Computed values

We ran HSE06 on r²SCAN geometries on an O atom (neighbours Zn at 1.89 Å (which has 4 O), Zn at 2.03 Å (4 O), Zn at 2.10 Å (5 O), Zn at 2.10 Å (4 O); 2.77 Å from the defect) at interstitial H (charge 0; as H on metal; nearest metals Zn at 1.7 Å, Zn at 1.7 Å, Zn at 2.5 Å, Zn at 2.9 Å and Zn at 3.0 Å) in amorphous In-Zn oxide (In:Zn = 1:5) (remark: a learned potential made the glass; the structure isn't a minimum in HSE06; this form is never the stable one in HSE06) and found that its s contribution to the local spin moment in the PAW sphere is 0.004 electrons and its atomic p spin population (PAW sphere) is 0.152 electrons.

We ran HSE06 on r²SCAN geometries on a Zn atom (neighbours O at 1.95, 1.98, 2.07 and 2.11 Å; H at 1.69 Å; nearest metal Zn at 2.72 Å; 1.69 Å from the defect) at interstitial H (charge 0; as H on metal; nearest metals Zn at 1.7 Å, Ga at 2.2 Å, Zn at 2.8 Å, Ga at 2.8 Å and Ga at 3.0 Å) in InGaZnO₄ in the amorphous state (remark: a learned potential made the glass; this form is never the stable one in HSE06) and found that its s contribution to the local spin moment in the PAW sphere is -0.013 electrons, its atomic p spin population (PAW sphere) is 0.018 electrons and its d-orbital spin population in the atom's PAW sphere is 0.066 electrons.

When a Ga atom (neighbours O at 1.82, 1.91 and 1.96 Å; nearest metal Ga at 3.10 Å; 2.02 Å from the defect) with the most spin in its sphere at an O vacancy holding one H (charge 0; as H on metal; the missing O was bonded to 3 Ga; nearest metals Ga at 1.8 Å, Ga at 2.0 Å, Ga at 2.1 Å, Ga at 3.2 Å and Ga at 3.4 Å) in a-GaZnO (Ga:Zn = 5:1) is calculated with HSE06 on r²SCAN geometries (remark: a learned potential made the glass; it may ionize in a larger cell; this form is never the stable one in HSE06), the s contribution to the local spin moment in the PAW sphere is 0.239 electrons, the atomic p spin population (PAW sphere) is 0.117 electrons and the d-orbital spin population in the atom's PAW sphere is -0.001 electrons.

We ran HSE06 on r²SCAN geometries on an In atom (neighbours O at 2.13, 2.15, 2.21, 2.23, 2.27 and 2.37 Å; nearest metal Zn at 3.08 Å; 4.11 Å from the defect) at an O vacancy (charge +1; the missing O was bonded to 1 In, 1 Ga and 1 Zn; nearest metals Ga at 1.7 Å, In at 1.9 Å, Zn at 2.0 Å, Ga at 3.2 Å and Zn at 3.5 Å) in amorphous 2:1:1 indium-gallium-zinc oxide (remark: a learned potential made the glass; this form is never the stable one in HSE06) and found that its s contribution to the local spin moment in the PAW sphere is 0.002 electrons, its atomic p spin population (PAW sphere) is 0.001 electrons and its d-orbital spin population in the atom's PAW sphere is 0.000 electrons.

When an O atom (neighbours Ga at 1.86 Å (which has 4 O), Ga at 1.89 Å (5 O), Ga at 1.89 Å (4 O); H at 2.23 Å; 2.23 Å from the defect) at interstitial H (charge 0; as H on metal; nearest metals Ga at 2.1 Å, Ga at 2.1 Å, Ga at 2.6 Å, Ga at 3.0 Å and Ga at 3.1 Å) in a-InGaO (In:Ga = 1:5) is calculated with r2SCAN (remark: a learned potential made the glass; this form is never the stable one in HSE06), the s contribution to the local spin moment in the PAW sphere is 0.004 electrons and the atomic p spin population (PAW sphere) is 0.066 electrons.

We ran HSE06 on r²SCAN geometries on an O atom (neighbours Zn at 2.00 Å (which has 5 O), Zn at 2.00 Å (4 O), Zn at 2.07 Å (4 O), In at 2.12 Å (3 O); 4.07 Å from the defect) at an O vacancy holding one H (charge 0; as H on metal; the missing O was bonded to 2 In and 2 Zn; nearest metals Zn at 1.9 Å, Zn at 2.1 Å, In at 2.1 Å, In at 2.3 Å and In at 3.7 Å) in amorphous 5:1:6 indium-gallium-zinc oxide (remark: a learned potential made the glass; this form is never the stable one in HSE06) and found that its s contribution to the local spin moment in the PAW sphere is 0.003 electrons and its atomic p spin population (PAW sphere) is 0.068 electrons.

When a Ga atom (neighbours O at 1.83, 1.89, 1.91 and 1.96 Å; nearest metal Ga at 3.00 Å; 1.88 Å from the defect) at an O vacancy (charge +1; the missing O was bonded to 3 Ga; nearest metals Ga at 1.6 Å, Ga at 1.9 Å, Ga at 2.3 Å, Ga at 3.0 Å and Ga at 3.7 Å) in Ga₂O₃ in the amorphous state is calculated with LAK on r²SCAN geometries (remark: a learned potential made the glass; this form is never the stable one in HSE06), the s contribution to the local spin moment in the PAW sphere is 0.017 electrons, the atomic p spin population (PAW sphere) is 0.021 electrons and the d-orbital spin population in the atom's PAW sphere is 0.011 electrons.

When an H atom (neighbours In at 2.12 Å (which has 6 O); nearest O at 1.87 and 2.76 Å) with the most spin in its sphere at interstitial H (charge 0; as H on metal; nearest metals In at 2.1 Å, Ga at 2.7 Å, In at 2.8 Å, In at 3.2 Å and Ga at 3.2 Å) in amorphous In-Ga oxide (In:Ga = 2:1) is calculated with r2SCAN (remark: a learned potential made the glass; the structure isn't a minimum in HSE06; this form is never the stable one in HSE06), the s contribution to the local spin moment in the PAW sphere is 0.258 electrons.

We ran LAK on r²SCAN geometries on an H atom (neighbours Zn at 1.62 Å (which has 3 O), Zn at 1.89 Å (4 O); nearest O at 2.65 and 2.88 Å) at an O vacancy holding one H (charge 0; as H on metal; the missing O was bonded to 2 Ga and 2 Zn; nearest metals Zn at 1.8 Å, Zn at 2.2 Å, Ga at 2.7 Å, Ga at 3.1 Å and Ga at 3.4 Å) in amorphous In-Ga-Zn oxide (In:Ga:Zn = 1:3:6) (remark: a learned potential made the glass; this form is never the stable one in HSE06) and found that its s contribution to the local spin moment in the PAW sphere is 0.001 electrons.

When an In atom (neighbours O at 2.07, 2.09, 2.10, 2.19, 2.27 and 2.52 Å; nearest metal Zn at 3.03 Å; 4.99 Å from the defect) at an O vacancy (charge +1; the missing O was bonded to 1 In, 1 Ga and 2 Zn; nearest metals Ga at 1.7 Å, Zn at 2.3 Å, In at 2.4 Å, Zn at 2.5 Å and Zn at 3.3 Å) in amorphous 4:1:1 indium-gallium-zinc oxide is calculated with LAK on r²SCAN geometries (remark: a learned potential made the glass; it may ionize in a larger cell; this form is never the stable one in HSE06), the s contribution to the local spin moment in the PAW sphere is 0.005 electrons, the atomic p spin population (PAW sphere) is 0.003 electrons and the d-orbital spin population in the atom's PAW sphere is 0.001 electrons.

When an O atom (neighbours Ga at 1.85 Å (which has 3 O), Ga at 1.89 Å (4 O), In at 2.24 Å (4 O); 2.6 Å from the defect) at an O vacancy holding one H (charge 0; as H on metal; the missing O was bonded to 2 In, 1 Ga and 1 Zn; nearest metals In at 2.0 Å, In at 2.1 Å, In at 2.5 Å, Zn at 2.6 Å and Ga at 3.2 Å) in amorphous 3:1:1 indium-gallium-zinc oxide is calculated with r2SCAN (remark: a learned potential made the glass; this form is never the stable one in HSE06), the s contribution to the local spin moment in the PAW sphere is 0.006 electrons and the atomic p spin population (PAW sphere) is 0.044 electrons.

When a Zn atom (neighbours O at 1.84, 1.91 and 2.01 Å; nearest metal Zn at 2.90 Å; 1.96 Å from the defect) at an O vacancy (charge +1; the missing O was bonded to 2 In and 2 Zn; nearest metals Zn at 2.0 Å, In at 2.1 Å, In at 2.3 Å, Zn at 2.4 Å and In at 3.2 Å) in amorphous In-Ga-Zn oxide (In:Ga:Zn = 1:1:2) is calculated with HSE06 on r²SCAN geometries (remark: a learned potential made the glass; this form is never the stable one in HSE06), the s contribution to the local spin moment in the PAW sphere is 0.007 electrons, the atomic p spin population (PAW sphere) is 0.019 electrons and the d-orbital spin population in the atom's PAW sphere is 0.014 electrons.

When a Ga atom (neighbours O at 1.82, 1.84 and 1.85 Å; nearest metal Zn at 3.04 Å; 1.84 Å from the defect) with the most spin in its sphere at an O vacancy (charge +1; the missing O was bonded to 3 Ga; nearest metals Ga at 1.8 Å, Ga at 2.0 Å, Ga at 2.2 Å, Zn at 2.9 Å and Ga at 2.9 Å) in amorphous 1:4:1 indium-gallium-zinc oxide is calculated with LAK on r²SCAN geometries (remark: a learned potential made the glass; it may ionize in a larger cell; this form is never the stable one in HSE06), the s contribution to the local spin moment in the PAW sphere is 0.107 electrons, the atomic p spin population (PAW sphere) is 0.093 electrons and the d-orbital spin population in the atom's PAW sphere is 0.005 electrons.

When a Zn atom (neighbours O at 1.87, 1.94 and 1.95 Å; nearest metal Ga at 2.74 Å; 2.77 Å from the defect) at interstitial H (charge 0; as a hydroxyl; nearest metals Ga at 2.4 Å, Zn at 2.5 Å, Ga at 2.6 Å, Zn at 2.7 Å and Zn at 2.8 Å) in amorphous Ga-Zn oxide (Ga:Zn = 1:2) is calculated with LAK on r²SCAN geometries (remark: a learned potential made the glass; this form is never the stable one in HSE06), the s contribution to the local spin moment in the PAW sphere is 0.015 electrons, the atomic p spin population (PAW sphere) is 0.027 electrons and the d-orbital spin population in the atom's PAW sphere is 0.019 electrons.

When a Ga atom (neighbours O at 1.82, 1.83 and 1.87 Å; nearest metal Ga at 2.95 Å; 1.88 Å from the defect) at an O vacancy (charge +1; the missing O was bonded to 3 Ga; nearest metals Ga at 1.7 Å, Ga at 1.9 Å, Ga at 2.6 Å, Ga at 3.4 Å and Zn at 3.4 Å) in amorphous 1:2:1 indium-gallium-zinc oxide is calculated with r2SCAN (remark: a learned potential made the glass; this form is never the stable one in HSE06), the s contribution to the local spin moment in the PAW sphere is 0.052 electrons, the atomic p spin population (PAW sphere) is 0.076 electrons and the d-orbital spin population in the atom's PAW sphere is 0.010 electrons.

We ran HSE06 on r²SCAN geometries on an O atom (neighbours Zn at 2.02 Å (which has 4 O), In at 2.21 Å (6 O), In at 2.22 Å (6 O), In at 2.22 Å (6 O); 2.7 Å from the defect) at an O vacancy holding two H (charge +1; as two H on metals; the missing O was bonded to 3 In; nearest metals In at 2.1 Å, In at 2.1 Å, In at 2.2 Å, Zn at 3.3 Å and Zn at 3.4 Å) in a-InZnO (In:Zn = 5:1) (remark: a learned potential made the glass; the structure isn't a minimum in HSE06; this form is never the stable one in HSE06) and found that its s contribution to the local spin moment in the PAW sphere is 0.003 electrons and its atomic p spin population (PAW sphere) is 0.074 electrons.